## Be8SiC5 (I-4m2, No. 119)
diffusion Monte Carlo on cohesion (with LDA's fixed nodes) results
E_coh (DMC): 5.17 eV atom⁻¹

## B6P (boron subphosphide) (R-3m, No. 166), (20-25) face
r2SCAN results
surface formation energy: 3.33 J m-2

## Fe2Nb4O13 (P-1, No. 2)
r2SCAN+U+rVV10 results
formation energy: -2.64 eV atom⁻¹

## W2N3 (ditungsten trinitride) (P-62m, No. 189)
r2SCAN results
volume per atom: 11.1 Å³ per atom

## MnSc2O4(OH) (P1)
r2SCAN+rVV10 results
energy gain of the lowest magnetic state found (collinear or noncollinear) over the trial's own order: 12.8 meV per magnetic atom
frozen-geometry noncollinear (NCL) energy gain: 10.1 meV per magnetic atom
spin-spin angle θ_ij of the nearest noncollinear pair: 122 degrees
noncollinear (NCL) energy gain ΔE vs. the lowest collinear (CL) state: 12.8 meV per magnetic atom
noncoplanar energy gain ΔE vs. the lowest collinear or coplanar spin arrangement: 0.0 meV per magnetic atom
net magnetization after relaxing the spin orientations: 0.00 T

## Na2TcPb (Pbcm, No. 57)
r2SCAN results
magnetization M: 0.00 Bohr magnetons per atom

## RaBaSiO4 (Pnma, No. 62)
r2SCAN results
ρ_calc: 6.55 g/cm³
decomposition energy (negative if stable): -10 meV/atom
energy of cohesion: 6.01 eV atom⁻¹

## CrVTe4 (P2_1/c, No. 14)
r2SCAN+rVV10 results
ρ_calc: 6.69 g/cm³
decomposition energy (negative if stable): 24 meV/atom
energy of cohesion: 3.56 eV atom⁻¹
DOS at the Fermi level: 0.32 per eV per atom

## MgTi3O6 (R-3)
r2SCAN+U results
shear modulus μ: 90 GPa
Young's modulus: 225 GPa

## ZrIBr (P31m, No. 157), gap: HSE06, wavelength: 589, thickness: 500
r2SCAN with independent particles and HSE06's gap, at long wavelengths results
independent-particle refractive index in the long-wavelength limit: 2.71
zero-frequency birefringence at the independent-particle level: 0.689

## YAl4N5 (Pca2_1, No. 29)
r2SCAN results
formation energy: -1.66 eV atom⁻¹

## SrIF (P4/nmm)
r2SCAN+rVV10 results
magnetization M: 0.00 Bohr magnetons per atom